DFT results

Within PBEsol, a neutral Ti vacancy (site 1 of 2) in Ti4C2PSe in P-6m2 (32-atom cell) is found to have an electronic density of states near the Fermi level (within about 0.4 eV) of 0.445 states/eV per atom.